{"compound": "GaN(0001) with 75% of the surface Ga atoms bearing OH and 25% bearing H2O", "system": "tetrakis(dimethylamido)hafnium adsorbed, 1.05 nm² cell", "method": "r²SCAN+rVV10", "remark": "a lower, reacted state exists; the polar slab has an unscreened field; the slab has a lower form", "Δμ per cell on adsorption (positive for positive end outward) [e Å]": 0.05, "vibrational zero-point term in the adsorption energy [eV]": 0.10, "harmonic adsorption entropy at 250 °C and 1 bar [J/(mol K)]": -286}
{"compound": "a-HfO2 (6.7 OH/nm²)", "system": "H2O adsorbed on a full inhibitor layer of octylphosphonic acid (bound by OctPO3H2 + OH* → PC8H17O3* + H* + H2O; 5.0 per nm²), 1.19 nm² cell", "method": "r²SCAN+rVV10", "remark": "one patch of a glass that a learned potential made", "Δμ per cell on adsorption (positive for positive end outward) [e Å]": -0.12, "vibrational zero-point term in the adsorption energy [eV]": 0.12, "harmonic adsorption entropy at 250 °C and 1 bar [J/(mol K)]": -148}
{"compound": "a-SiO2 (4.1 OH/nm²)", "system": "bis(cyclopentadienyl)nickel adsorbed, 1.45 nm² cell", "method": "r²SCAN+rVV10", "remark": "one patch of a glass that a learned potential made; the slab has a lower form", "Δμ per cell on adsorption (positive for positive end outward) [e Å]": 0.06, "vibrational zero-point term in the adsorption energy [eV]": 0.03, "harmonic adsorption entropy at 250 °C and 1 bar [J/(mol K)]": -159}
{"compound": "bare Co(0001) slab", "system": "bis(2,4-dimethylpentadienyl)ruthenium adsorbed, 1.47 nm² cell", "method": "r²SCAN+rVV10", "remark": "a lower, reacted state exists", "Δμ per cell on adsorption (positive for positive end outward) [e Å]": 1.31, "adsorption-induced work function change [eV]": -1.61, "vibrational zero-point term in the adsorption energy [eV]": -0.09}
{"compound": "Si(100)-(2×1), with one H on each dimer atom, carrying the product of MoOF4 → MoOF4* (with new covalent bonds, with further changes of bonds)", "system": "H2 adsorbed, 1.18 nm² cell", "method": "r²SCAN+rVV10", "remark": "the precursor's own reaction is doubtful", "Δμ per cell on adsorption (positive for positive end outward) [e Å]": 0.40, "vibrational zero-point term in the adsorption energy [eV]": 0.11, "harmonic adsorption entropy at 250 °C and 1 bar [J/(mol K)]": -92}
{"compound": "amorphous Al2O3 surface with an OH density of 7.2 nm⁻² and chemisorbed O-Mo(PhEt)(PhEt·H)* formed when Mo(PhEt)2 reacts at O-H* with H transferred to one ethylbenzene ligand", "system": "H2 adsorbed, 2.22 nm² cell", "method": "r²SCAN+rVV10", "remark": "one patch of a glass that a learned potential made; the slab has a lower form", "Δμ per cell on adsorption (positive for positive end outward) [e Å]": 0.00, "vibrational zero-point term in the adsorption energy [eV]": 0.05, "harmonic adsorption entropy at 250 °C and 1 bar [J/(mol K)]": -66}
{"compound": "Mo(110) with a (2×1) array of threefold-coordinated O adatoms at a coverage of 0.5 ML", "system": "tricarbonyl(trimethylenemethane)ruthenium adsorbed, 1.12 nm² cell", "method": "r²SCAN+rVV10", "remark": "a lower, reacted state exists", "Δμ per cell on adsorption (positive for positive end outward) [e Å]": 0.30, "adsorption-induced work function change [eV]": -0.50, "vibrational zero-point term in the adsorption energy [eV]": -0.03, "harmonic adsorption entropy at 250 °C and 1 bar [J/(mol K)]": -211}
{"compound": "bare Pt(111) slab", "system": "(2,4-dimethylpentadienyl)(ethylcyclopentadienyl)ruthenium adsorbed, 1.07 nm² cell", "method": "r²SCAN+rVV10", "remark": "its electronic state is in doubt; the adsorbed molecule has a nearly broken bond", "Δμ per cell on adsorption (positive for positive end outward) [e Å]": 1.20, "adsorption-induced work function change [eV]": -2.05, "vibrational zero-point term in the adsorption energy [eV]": -0.08, "harmonic adsorption entropy at 250 °C and 1 bar [J/(mol K)]": -236}
{"compound": "Cu2O(100) with 5.6 bridging OH per nm² (a model of copper's native oxide), carrying the product of O-H* + MoO2Br2 → O-MoO2Br* + HBr", "system": "H2 adsorbed, 1.43 nm² cell", "method": "r²SCAN+rVV10", "Δμ per cell on adsorption (positive for positive end outward) [e Å]": 0.10, "vibrational zero-point term in the adsorption energy [eV]": 0.05, "harmonic adsorption entropy at 250 °C and 1 bar [J/(mol K)]": -65}